Simulation summary

## Cs3SbF6 in R3, No. 146
PBEsol results
remark: doubtful: two programs disagree under PBEsol
m_e*: 1.42 m0

## NaKZnS2 in P3m1, No. 156
PBEsol results
remark: doubtful: the gap is so narrow that the bands may be inverted
m_e*: 0.11 m0

## Na3PSe4 in Pmn21
vdW-DF3-opt1 results
m_e*: 0.37 m0

## Mg3Cd3S4Se2 in P4mm
r²SCAN results
m_e*: 0.30 m0

## Ga3AlPSb3 in Amm2, No. 38
TASK results
m_e*: 0.06 m0

## YH2S2Cl in P2_1/m, No. 11
AM05 results
m_e*: 0.78 m0

## Cs3RbBr3I in Amm2, No. 38
PBEsol results
m_e*: 0.36 m0

## K4H2SeSI2 in Pm
r2SCAN+D3(BJ)-ATM results
m_e*: 0.37 m0

## Ga5In3N8 in P3m1
r2SCAN+rVV10 results
m_e*: 0.11 m0

## SnSi7C8 in R3m
PBEsol results
m_e*: 0.46 m0

## SrGeN2 in I-42d, No. 122
mBEEF results
m_e*: 0.32 m0

## Na2AcLuTe4 in P2/m, No. 10
PBEsol results
remark: doubtful
m_e*: 0.41 m0

## La2CSe in P6_3/mmc, No. 194
HSE12s results
m_e*: 0.25 m0

## GaAlTeSSe in P1
LDA results
m_e*: 0.29 m0

## Fr2CuAgTiS4 in C222, No. 21
PBEsol results
m_e*: 0.79 m0

## Cs2HgSnS4 in C2, No. 5
AK13 results
m_e*: 0.98 m0

## KMgBiBr6 in P312
r²SCAN results
remark: doubtful
m_e*: 1.03 m0

## CsAsS2 in Cm, No. 8
PBEsol results
m_e*: 0.21 m0

## SrCaMgPAs in Cmc21
r2SCAN+rVV10 results
m_e*: 0.36 m0

## LaY2O4I in P4/mmm
r²SCAN results
m_e*: 0.81 m0

## Cs2SnGeF2Br4 in Pm
r2SCAN+SOC results
m_e*: 0.63 m0

## SrSnH6 in Fm-3m
PBEsol results
m_e*: 0.35 m0

## Cs6OPo2 in P-3m1, No. 164
PBEsol results
m_e*: 0.23 m0

## HgAlSeBr in Cm, No. 8
PBEsol results
m_e*: 0.22 m0

## Ca2LaNbO6 in R3
WC results
remark: doubtful
m_e*: 2.56 m0

## FeTaO4 in F222, No. 22
r2SCAN+rVV10 results
remark: doubtful
m_e*: 0.83 m0

## SrGaTaO5 in C2/c
r2SCAN+D3(BJ) results
m_e*: 0.76 m0

## Ca6SnO8 in Fm-3m
MS1 results
m_e*: 0.41 m0

## Cd3Zn2Te5 in R3m, No. 160
r²SCAN results
m_e*: 0.10 m0

## Zr2TeSe6 in C2/m, No. 12
rVV10 results
m_e*: 0.46 m0

## SnSi5P8 in Pm, No. 6
r²SCAN results
remark: doubtful: the gap is so narrow that the bands may be inverted
m_e*: 0.35 m0

## N4S5 in P2_1, No. 4
TASK results
m_e*: 1.45 m0